Simulation summary

We ran HISS + transition-state theory with r2SCAN prefactors on interstitial H in amorphous In-W oxide (In:W = 14:1) (156-atom sample no. 1) (remark: a learned potential made the glass; the activation energy is too high, to judge by measurements) and found that its activation energy of the defect's diffusivity at charge +1, 100 to 400 °C is 1.48 eV and its log10 of the frequency factor D0 for diffusion in cm²/s, charge +1, 100–400 °C is -1.6. We ran HSE06 + transition-state theory with r2SCAN prefactors on hydrogen interstitial in melt-quenched amorphous InGaZnO4 (270 K/ps) (sample mean) (remark: a learned potential made the glass; the activation energy is too high, to judge by measurements) and found that its activation energy of the defect's diffusivity at charge +1, 100 to 400 °C is 1.31 eV. When interstitial H in amorphous In-Ga-Zn oxide (In:Ga:Zn = 3:1:1) (168-atom sample no. 1) is calculated with DD-PBE0 + transition-state theory with r2SCAN prefactors (remark: a learned potential made the glass; the activation energy is too high, to judge by measurements), the activation energy of the defect's diffusivity at charge +1, 100 to 400 °C is 1.24 eV and the log10 of the frequency factor D0 for diffusion in cm²/s, charge +1, 100–400 °C is -1.4. When O-site vacancy in 2:1 In:Zn amorphous oxide (cation atomic ratio) (168-atom cell, configuration 6) is calculated with HSE06 (relaxed in HSE06) + transition-state theory with r2SCAN prefactors (remark: a learned potential made the glass; not checked against measurements), the activation energy of the defect's diffusivity at charge +2, 100 to 400 °C is 0.90 eV and the log10 of the frequency factor D0 for diffusion in cm²/s, charge +2, 100–400 °C is -1.5. When an O vacancy in amorphous In-Ga-Zn oxide (In:Ga:Zn = 2:1:1) (171-atom sample no. 3) is calculated with HISS + transition-state theory with r2SCAN prefactors (remark: a learned potential made the glass; not checked against measurements; the highest saddle's energy is only estimated), the activation energy of the defect's diffusivity at charge +2, 100 to 400 °C is 1.49 eV and the log10 of the frequency factor D0 for diffusion in cm²/s, charge +2, 100–400 °C is 0.2. We ran DD-PBE0 + transition-state theory with r2SCAN prefactors on an O vacancy in amorphous In-Ga-Zn oxide (In:Ga:Zn = 2:3:1) (174-atom sample no. 6) (remark: a learned potential made the glass; not checked against measurements; a lower path may be missing) and found that its activation energy of the defect's diffusivity at charge +2, 100 to 400 °C is 1.68 eV and its log10 of the frequency factor D0 for diffusion in cm²/s, charge +2, 100–400 °C is -1.5. We ran HSE06 (relaxed in HSE06) + transition-state theory with r2SCAN prefactors on O-site vacancy in 1:1 Ga:Zn amorphous oxide (cation atomic ratio) (162-atom cell, configuration 1) (remark: a learned potential made the glass; not checked against measurements) and found that its activation energy of the defect's diffusivity at charge +2, 100 to 400 °C is 1.96 eV and its log10 of the frequency factor D0 for diffusion in cm²/s, charge +2, 100–400 °C is 0.0. When amorphous indium gallium oxide (In:Ga = 2:1 in atomic ratio) with interstitial hydrogen (180-atom cell, configuration 8) is calculated with HSE06 + transition-state theory with r2SCAN prefactors (remark: a learned potential made the glass; the activation energy is too high, to judge by measurements), the activation energy of the defect's diffusivity at charge +1, 100 to 400 °C is 1.35 eV and the log10 of the frequency factor D0 for diffusion in cm²/s, charge +1, 100–400 °C is -1.2. We ran DD-PBE0 + transition-state theory with r2SCAN prefactors on amorphous indium gallium oxide (In:Ga = 1:1 in atomic ratio) with interstitial hydrogen (180-atom cell, configuration 2) (remark: a learned potential made the glass; the activation energy is too high, to judge by measurements) and found that its activation energy of the defect's diffusivity at charge +1, 100 to 400 °C is 1.32 eV and its log10 of the frequency factor D0 for diffusion in cm²/s, charge +1, 100–400 °C is -1.1. We ran r2SCAN + transition-state theory on V_O in amorphous In-Ga-Zn-O (In:Ga:Zn = 4:1:1 at. ratio) (174-atom cell, configuration 7) (remark: a learned potential made the glass; not checked against measurements) and found that its activation energy of the defect's diffusivity at charge +2, 100 to 400 °C is 1.41 eV and its log10 of the frequency factor D0 for diffusion in cm²/s, charge +2, 100–400 °C is -2.3. We ran HSE06 (relaxed in HSE06) + transition-state theory with r2SCAN prefactors on amorphous gallium zinc oxide (Ga:Zn = 5:1 in atomic ratio) with interstitial hydrogen (174-atom cell, configuration 6) (remark: a learned potential made the glass; the activation energy is too high, to judge by measurements) and found that its activation energy of the defect's diffusivity at charge +1, 100 to 400 °C is 1.87 eV and its log10 of the frequency factor D0 for diffusion in cm²/s, charge +1, 100–400 °C is -0.1. When H_i in a-In-Ga-Zn-O (In:Ga:Zn = 1:3:2) (sample mean) is calculated with DD-PBE0 + transition-state theory with r2SCAN prefactors (remark: a learned potential made the glass; the activation energy is too high, to judge by measurements), the activation energy of the defect's diffusivity at charge +1, 100 to 400 °C is 1.33 eV. We ran DD-PBE0 + transition-state theory with r2SCAN prefactors on V_O in amorphous In-Ga-Zn-O (In:Ga:Zn = 2:1:2 at. ratio) (161-atom cell, configuration 3) (remark: a learned potential made the glass; not checked against measurements) and found that its activation energy of the defect's diffusivity at charge +2, 100 to 400 °C is 1.37 eV and its log10 of the frequency factor D0 for diffusion in cm²/s, charge +2, 100–400 °C is -1.7. We ran DD-PBE0 + transition-state theory with r2SCAN prefactors on an O vacancy in amorphous Ga-Zn oxide (Ga:Zn = 1:2) (156-atom sample no. 2) (remark: a learned potential made the glass; not checked against measurements; corrected for the glass's own relaxation) and found that its activation energy of the defect's diffusivity at charge +2, 100 to 400 °C is 1.84 eV and its log10 of the frequency factor D0 for diffusion in cm²/s, charge +2, 100–400 °C is -2.8. We ran HISS + transition-state theory with r2SCAN prefactors on an O vacancy in amorphous In-Ga oxide (In:Ga = 1:2) (180-atom sample no. 7) (remark: a learned potential made the glass; not checked against measurements) and found that its activation energy of the defect's diffusivity at charge +2, 100 to 400 °C is 2.62 eV and its log10 of the frequency factor D0 for diffusion in cm²/s, charge +2, 100–400 °C is 0.3. When H_i in a-In-Ga-Zn-O (In:Ga:Zn = 5:1:3) (sample mean) is calculated with HSE06 + transition-state theory with r2SCAN prefactors (remark: a learned potential made the glass; the activation energy is too high, to judge by measurements), the activation energy of the defect's diffusivity at charge +1, 100 to 400 °C is 1.39 eV. We ran HISS + transition-state theory with r2SCAN prefactors on amorphous indium zinc oxide (In:Zn = 5:1 in atomic ratio) with interstitial hydrogen (174-atom cell, configuration 5) (remark: a learned potential made the glass; the activation energy is too high, to judge by measurements) and found that its activation energy of the defect's diffusivity at charge +1, 100 to 400 °C is 1.38 eV and its log10 of the frequency factor D0 for diffusion in cm²/s, charge +1, 100–400 °C is -0.5. When amorphous indium zinc oxide (In:Zn = 1:2 in atomic ratio) with interstitial hydrogen (156-atom cell, configuration 5) is calculated with r2SCAN + transition-state theory (remark: a learned potential made the glass; the activation energy is too high, to judge by measurements), the activation energy of the defect's diffusivity at charge +1, 100 to 400 °C is 1.32 eV and the log10 of the frequency factor D0 for diffusion in cm²/s, charge +1, 100–400 °C is -0.4. When H_i in a-In-Ga-Zn-O (In:Ga:Zn = 3:1:2) (168-atom cell, configuration 1) is calculated with HSE06 (relaxed in HSE06) + transition-state theory with r2SCAN prefactors (remark: a learned potential made the glass; the activation energy is too high, to judge by measurements), the activation energy of the defect's diffusivity at charge +1, 100 to 400 °C is 0.93 eV and the log10 of the frequency factor D0 for diffusion in cm²/s, charge +1, 100–400 °C is -2.5. We ran DD-PBE0 + transition-state theory with r2SCAN prefactors on O vacancy in a-In2O3 (180-atom cell, configuration 1) (remark: a learned potential made the glass; not checked against measurements; corrected for the glass's own relaxation; a lower path may be missing) and found that its activation energy of the defect's diffusivity at charge +2, 100 to 400 °C is 0.85 eV and its log10 of the frequency factor D0 for diffusion in cm²/s, charge +2, 100–400 °C is -1.7. We ran HSE06 + transition-state theory with r2SCAN prefactors on V_O in amorphous In-Ga-Zn-O (In:Ga:Zn = 2:1:3 at. ratio) (162-atom cell, configuration 3) (remark: a learned potential made the glass; not checked against measurements; a lower path may be missing) and found that its activation energy of the defect's diffusivity at charge +2, 100 to 400 °C is 1.40 eV and its log10 of the frequency factor D0 for diffusion in cm²/s, charge +2, 100–400 °C is -0.8. We ran r2SCAN + transition-state theory on an O vacancy in amorphous In-Zn oxide (In:Zn = 1:5) (mean over samples) (remark: a learned potential made the glass; not checked against measurements) and found that its activation energy of the defect's diffusivity at charge +2, 100 to 400 °C is 1.20 eV. We ran HSE06 (relaxed in HSE06) + transition-state theory with r2SCAN prefactors on interstitial H in amorphous In-Ga oxide (In:Ga = 3:1) (180-atom sample no. 3) (remark: a learned potential made the glass; the activation energy is too high, to judge by measurements) and found that its activation energy of the defect's diffusivity at charge +1, 100 to 400 °C is 1.17 eV and its log10 of the frequency factor D0 for diffusion in cm²/s, charge +1, 100–400 °C is -1.3. When an O vacancy in amorphous In-Ga-Zn oxide (In:Ga:Zn = 1:1:2) (162-atom sample no. 6) is calculated with HISS + transition-state theory with r2SCAN prefactors (remark: a learned potential made the glass; not checked against measurements), the activation energy of the defect's diffusivity at charge +2, 100 to 400 °C is 1.25 eV and the log10 of the frequency factor D0 for diffusion in cm²/s, charge +2, 100–400 °C is -0.9.